First-principles data

When disilicon dinitride oxide (Si₂N₂O) in Cmc2₁, #36 (uniaxial strain ∥ [100]: -2%) is calculated with DFT-PBE, the energy relative to the unstrained cell is 4.319 meV/atom and the uniaxial stress, positive in tension is -5.439 GPa.
We ran rigid-ion Morse (force field) on ordered Ge₀.₂₅Si₀.₇₅O₂ in C2/m, #12 ((001) in-plane biaxial strain of -0.8%) and found that its energy relative to the unstrained cell is 2.091 meV/atom and its mean in-plane stress, positive in tension is -4.893 GPa.
When SnSi7Ge8 in Pm (+1% biaxial strain in the (100) plane) is calculated with PET-OMat-S (machine-learned potential), the energy relative to the unstrained cell is 1.842 meV/atom and the mean in-plane stress, positive in tension is 1.322 GPa.
We ran DFT-PBEsol on cubic double perovskite barium magnesium tungstate (under biaxial strain of +1.6% in the (001) plane, other dimensions fixed) and found that its energy relative to the unstrained cell is 5.691 meV/atom and its mean in-plane stress, positive in tension is 4.524 GPa.
We ran PET-OMat-S (machine-learned potential) on θ-Al₂Cu in I4/mcm, #140 (under biaxial strain of +3% in the (001) plane, other dimensions fixed) and found that its energy relative to the unstrained cell is 16.84 meV/atom and its mean in-plane stress, positive in tension is 5.660 GPa.
When BaSr₂Nb₃O₉ in P4/mmm, #123 ((001) in-plane biaxial strain of -1.5%) is calculated with PET-MAD-S 1.6 (machine-learned potential), the energy relative to the unstrained cell is 7.619 meV/atom and the mean in-plane stress, positive in tension is -6.322 GPa.
We ran rigid-ion Morse (force field) on SnGeO4 in P2/c (+2% biaxial strain in the (001) plane, other dimensions held) and found that its energy relative to the unstrained cell is 13.64 meV/atom and its mean in-plane stress, positive in tension is 9.817 GPa.
When PtNi₃Si₄ in Pm, #6 (under biaxial strain of +1.5% in the (001) plane, other dimensions fixed) is calculated with SevenNet-l3i5 (machine-learned potential), the energy relative to the unstrained cell is 6.510 meV/atom and the mean in-plane stress, positive in tension is 5.165 GPa.
We ran MACE-MPA-0 (machine-learned potential) on CoFe in Cmm2, #35 ((010) in-plane biaxial strain of +3%) and found that its energy relative to the unstrained cell is 23.17 meV/atom and its mean in-plane stress, positive in tension is 9.916 GPa.
When BaSr₂Ru₃O₉ in P4/mmm, #123 ((100) in-plane biaxial strain of +0.8%) is calculated with MACE-MPA-0 (machine-learned potential), the energy relative to the unstrained cell is 1.037 meV/atom and the mean in-plane stress, positive in tension is 1.591 GPa.
We ran PET-MAD-S 1.6 (machine-learned potential) on stishovite (silica) in P4₂/mnm, #136 (+3.6% shear, axes [100] and [001]) and found that its energy relative to the unstrained cell is 7.985 meV/atom and its shear stress is 9.165 GPa.
We ran Stillinger-Weber (force field) on Cd₄SSeTe₂ in Pm, #6 (uniaxial strain ∥ [010]: +1%) and found that its energy relative to the unstrained cell is 0.597 meV/atom and its uniaxial stress, positive in tension is 0.655 GPa.
We ran DFT (r2SCAN) on 3R-LaCuO₂ (under biaxial strain of +1.5% in the (0001) plane, other dimensions fixed) and found that its energy relative to the unstrained cell is 5.699 meV/atom and its mean in-plane stress, positive in tension is 3.255 GPa.
We ran EAM (force field) on TiFe₃Co₂ in Cmmm, #65 ((010) in-plane biaxial strain of -3%) and found that its energy relative to the unstrained cell is 24.49 meV/atom and its mean in-plane stress, positive in tension is -11.57 GPa.
When AlBN₂ in P4̄m2, #115 ((001) in-plane biaxial strain of -3.6%) is calculated with DFT (LDA), the energy relative to the unstrained cell is 36.04 meV/atom and the mean in-plane stress, positive in tension is -21.38 GPa.
When GeSi₈C in Imm2, #44 (+2.25% shear, axes [010] and [100]) is calculated with DFT (LDA), the energy relative to the unstrained cell is 1.423 meV/atom and the shear stress is 1.176 GPa.
We ran GFN1-xTB (tight binding) on HfTi₃VN₅ in Cm, #8 ((100) in-plane biaxial strain of -1%) and found that its energy relative to the unstrained cell is 2.102 meV/atom and its mean in-plane stress, positive in tension is -4.617 GPa.
When indium nitride (InN) (+3.6% shear, axes [0001] and [11̄00]) is calculated with DFT (LDA), the energy relative to the unstrained cell is 3.034 meV/atom and the shear stress is 1.776 GPa.
When PdNi₃SiGe₃ in Pm, #6 (uniaxial strain ∥ [100]: +1.2%) is calculated with MACE-MPA-0 (machine-learned potential), the energy relative to the unstrained cell is 0.632 meV/atom and the uniaxial stress, positive in tension is 1.183 GPa.
When ordered In₀.₅Ga₀.₅Sb in P3m1, #156 ((0001) in-plane biaxial strain of -3%) is calculated with PET-OMat-S (machine-learned potential), the energy relative to the unstrained cell is 17.26 meV/atom and the mean in-plane stress, positive in tension is -2.849 GPa.
When TaNbW₂S₈ in P1, #1 ((100) in-plane biaxial strain of -2%) is calculated with r2SCAN+D3(BJ), the energy relative to the unstrained cell is 14.34 meV/atom and the mean in-plane stress, positive in tension is -6.170 GPa.
When L1₁-ordered PtCu (under biaxial strain of +2% in the (0001) plane, other dimensions fixed) is calculated with DFT (LDA) (remark: doubtful), the energy relative to the unstrained cell is 19.27 meV/atom.
When wurtzite ZnSe in P63mc (+1.5% biaxial strain in the (0001) plane, other dimensions held) is calculated with Stillinger-Weber (force field), the energy relative to the unstrained cell is 4.716 meV/atom and the mean in-plane stress, positive in tension is 2.215 GPa.
When AuCuSn₂ in P3̄1m, #162 (uniaxial strain ∥ [11̄00]: +2.4%) is calculated with PET-OMat-S (machine-learned potential), the energy relative to the unstrained cell is 3.011 meV/atom and the uniaxial stress, positive in tension is 1.695 GPa.
We ran SevenNet-l3i5 (machine-learned potential) on K2SeBr6 in Fm-3m (+0.75% biaxial strain in the (001) plane) and found that its energy relative to the unstrained cell is 0.149 meV/atom and its mean in-plane stress, positive in tension is 0.092 GPa.
When ordered NiGe₀.₂₅Si₀.₇₅ in R3, #146 (under biaxial strain of +3% in the (0001) plane, other dimensions fixed) is calculated with MACE-MPA-0 (machine-learned potential), the energy relative to the unstrained cell is 22.48 meV/atom and the mean in-plane stress, positive in tension is 9.321 GPa.
When PZT 50/50 (Pb₂ZrTiO₆) in Pmm2, #25 (under biaxial strain of +1% in the (001) plane, other dimensions fixed) is calculated with DFT-PBEsol, the energy relative to the unstrained cell is 2.613 meV/atom and the mean in-plane stress, positive in tension is 2.994 GPa.
We ran PBE+D3(BJ) on GeSbSe in Pnna, #52 ((001) in-plane biaxial strain of -1.5%) and found that its energy relative to the unstrained cell is 2.734 meV/atom and its mean in-plane stress, positive in tension is -1.010 GPa.
When BaPbTi2O6 in Pmm2 (+1% uniaxial strain along [001]) is calculated with DFT-PBEsol, the energy relative to the unstrained cell is 0.153 meV/atom and the uniaxial stress, positive in tension is 0.495 GPa.
We ran TPSS on ordered PbS₀.₅Se₀.₅ in P4/mmm, #123 (+3% strain along [001], no Poisson relaxation) and found that its energy relative to the unstrained cell is 9.233 meV/atom and its uniaxial stress, positive in tension is 3.282 GPa.
We ran PET-MAD-S 1.6 (machine-learned potential) on In₂Ga₃AlSb₆ in P3m1, #156 ((0001) in-plane biaxial strain of +1%) and found that its energy relative to the unstrained cell is 2.040 meV/atom and its mean in-plane stress, positive in tension is 1.030 GPa.
We ran GFN1-xTB (tight binding) on WTi₄C₅ in R3̄m, #166 ((0001) in-plane biaxial strain of -0.75%) and found that its energy relative to the unstrained cell is 1.764 meV/atom and its mean in-plane stress, positive in tension is -3.808 GPa.